DFT results

At the r2SCAN level, a neutral missing N atom (V$_{\mathrm{N}}$) in WC-type niobium nitride (N-rich regime) shows a unrelaxed formation energy of 4.75 eV and a change of net moment of 0.0 μB.
According to r2SCAN+rVV10, a neutral missing Ca atom (V$_{\mathrm{Ca}}$) in Sr$_{2}$CaP$_{4}$ (Fdd2) (Ca-rich regime) has a unrelaxed formation energy of 4.93 eV.
According to r2SCAN, a neutral missing Zn atom (V$_{\mathrm{Zn}}$) in 6H-zinc sulphide (P6$_{3}$mc) (Wyckoff 2b, x = 1/3, y = 2/3, z = 0.83, under zinc-rich conditions) has a unrelaxed formation energy of 4.80 eV.
According to r2SCAN, a neutral missing Ca atom (V$_{\mathrm{Ca}}$) in SrCa$_{6}$Ir (C2/c) (8f (0.15, 0.07, 0.54), under calcium-rich growth conditions) (remark: ends as Sr on Ca's site beside a vacancy of Sr) has a unrelaxed formation energy of 1.92 eV and a change of net moment of 0.3 μB.
At the r2SCAN level, a neutral missing O atom (V$_{\mathrm{O}}$) in post-perovskite CaRhO$_{3}$ (8f (0, 0.37, 0.55), under oxygen-rich growth conditions) shows a unrelaxed formation energy of 3.43 eV and a change of net moment of 0.0 μB.
At the r2SCAN level, a neutral La vacancy in La3Pd4Ge4 (Immm) (site 4j at 0.5 0 0.35, La-rich) shows a unrelaxed formation energy of 4.33 eV and a change of net moment of 0.0 μB.
According to r2SCAN, a neutral missing C atom (V$_{\mathrm{C}}$) in LaCoC$_{2}$ (Cc) (Wyckoff position 4a at (0.48, 0.08, 0.92), C-rich limit) has a unrelaxed formation energy of 2.40 eV and a change of net moment of 0.0 μB.
According to r2SCAN, a neutral missing La atom (V$_{\mathrm{La}}$) in La$_{2}$Cu$_{2}$Al (C2/c) (La-rich regime) has a unrelaxed formation energy of 2.47 eV and a change of net moment of 0.0 μB.
At the r2SCAN level, a neutral missing Nb atom (V$_{\mathrm{Nb}}$) in Ti$_{7}$NbN$_{8}$ (Fm-3m) (Nb-rich regime) shows a unrelaxed formation energy of 2.21 eV and a change of net moment of 0.0 μB.
According to r2SCAN, a neutral missing Pd atom (V$_{\mathrm{Pd}}$) in YPd$_{2}$Sb (Fm-3m) (Pd-rich regime) (remark: Another defect let the crystal relax to a form that is 12 meV per atom lower, so the crystal is unstable at 0 K) has a unrelaxed formation energy of 0.22 eV and a change of net moment of 0.0 μB.
At the r2SCAN level, a neutral missing Pd atom (V$_{\mathrm{Pd}}$) in Ca$_{3}$Pd (Pnma) (Pd-rich regime) shows a unrelaxed formation energy of 1.97 eV and a change of net moment of 0.0 μB.
At the r2SCAN+rVV10 level, a neutral missing Mg atom (V$_{\mathrm{Mg}}$) in BaMg$_{2}$P$_{2}$ (P-3m1) (Mg-rich regime) shows a unrelaxed formation energy of 4.56 eV and a change of net moment of 1.9 μB.
At the r2SCAN+rVV10 level, a neutral missing O atom (V$_{\mathrm{O}}$) in smirnite (Bi$_{2}$O$_{2}$(TeO$_{3}$)) (under oxygen-rich conditions, 8d position at fractional coordinates 0.3, 0.16, 0.77) shows a unrelaxed formation energy of 3.07 eV and a change of net moment of 0.0 μB.
According to r2SCAN, a neutral missing O atom (V$_{\mathrm{O}}$) in indium nitrate (Cc) (Wyckoff position 4a at (0.52, 0.47, 0.71), O-rich limit) has a unrelaxed formation energy of 1.65 eV and a change of net moment of 0.0 μB.
According to r2SCAN, a neutral Sc vacancy in Sc5As4Te (Immm) (site 2a at 0 0 0, Sc-rich) has a unrelaxed formation energy of 3.31 eV and a change of net moment of 0.0 μB.